According to rVV10, Sn₃C₂Ge (space group P3m1) (P = 4 GPa) has a mean atomic volume of 19.6 Å³/atom.